Simulation summary

According to r2SCAN+U, Ra2UAmO6 (space group C2/m) has a theoretical minimum direct energy gap of 0.58 eV and a theoretical energy gap including spin-orbit interaction of 0.37 eV.